Formula	Space group	Functional	Mean distance from the P site to its 6 nearest neighbours [Å]
Ca2LaPO6	P21/c	r²SCAN	1.736